First-principles data

[rev-vdW-DF2] the reaction SiH2I2* → SiHI2* + H* on Si-terminated NiSi2(111) precovered with 8.7 Cl per nm², 1.15 nm² cell (remark: the surface itself rearranges; the layer rearranges into a higher form than its reference, and a lower one may exist): transition-state Si–H bond length for the bond being broken = 2.20 Å, transition-state imaginary-mode wavenumber with immobile slab atoms, sign dropped = 976 cm-1, transition-state net Bader charge of the adsorbate = -0.22 e, E_ZPE(TS) − E_ZPE(IS) = -0.09 eV